tetragonal Pt5Pd3 intermetallic [P4/mmm] by MACE-MPA-0 (machine-learned potential) → ΔH_f -0.02 eV atom⁻¹
hexagonal CmCl3(0001) surface [P63/m], 4.1 Å thin film by HISS → magnetization M 1.75 μB per atom
Mn2GeBr6 [C2/m], sheet, 1 layer by vdW-DF-C09 → hole effective mass (harmonic mean over directions) 0.845 mₑ, maximum local spin moment 4.481 μB
tetragonal O8 Sc1 Si2 Ta1 [I-4], Zr(Sc), site fraction 1/4 by r2SCAN+D3(BJ)-ATM → total spin magnetic moment of the cell 1 μB, maximum local spin moment 0.138 μB
Y3Sn2Ge2 [Cmcm] by r²SCAN → density 6.260 g/cm^3, average nearest-neighbor distance 2.906 Å, a-axis length 4.208 Å, b lattice parameter 11.04 Å, c lattice constant 14.84 Å, average nearest-neighbor distance around Ge (CN = 8) 3.006 Å
CrPS3Te [C2/m], sheet, 2 layers by LDA → magnetization M 0.50 μB per atom
In2AlP3 [C2221], Hg substituting for In (site 1 of 2), 1 in 8 by HSE06 (remark: doubtful: it includes the strain energy of another functional's geometry) → substitutional energy 2.00 eV
tetragonal BaRhAl6 intermetallic [P4/mmm], neutral V(Rh), 32-atom supercell by HSE06 → density of states within about 0.4 eV of the Fermi energy 0.294 states/eV per atom
tetragonal palladium tin antimonide Pd14SnSb [P4/mmm], neutral V(Pd) (site 3 of 5), 32 atoms per supercell, pure elements as reference by MACE-MPA-0 (machine-learned potential) → formation enthalpy 0.59 eV
HfTe [P4/nmm], sheet, 2 layers by LDA → cleavage energy 0.53 J m-2
Pt3Cu16Au2Zn3 [P1], middle pair by HSE06 (remark: doubtful: it includes the strain energy of another functional's geometry) → binding energy E_b of the defect pair (negative for attraction) -0.043 eV
orthorhombic titanium iridium oxide Ti3IrO [Cmcm] by r2SCAN+rVV10 → density of states within about 0.4 eV of the Fermi energy 0.629 states/eV per atom